Calculated properties

Within DFT-r2SCAN, Hf3Fe2Ni [P4/mmm, No. 123] is found to have a near-Fermi-level density of states (DOS, window half-width ≈ 0.4 eV) of 0.690 states/eV per atom.
Within DFT-r2SCAN, SrPtGe3 [Fmm2, No. 42] is found to have a near-Fermi-level density of states (DOS, window half-width ≈ 0.4 eV) of 0.310 states/eV per atom.
Within PBEsol+D3, Sn2SiC [P3m1] is found to have a near-Fermi-level density of states (DOS, window half-width ≈ 0.4 eV) of 0.195 states/eV per atom.
Cr2IrAu5 [I4/mmm, No. 139] was studied in DFT-PBEsol, where its near-Fermi-level density of states (DOS, window half-width ≈ 0.4 eV) equals 0.652 states/eV per atom, its DOS spin polarization near E_F equals 67.57 %, its Hill-averaged shear modulus G_H equals 55.20 GPa, its Hill-averaged Young's modulus equals 150.7 GPa, its highest zone-center phonon frequency of the computed cell equals 208.7 cm^-1 and its highest spin moment of any atom equals 3.541 μB.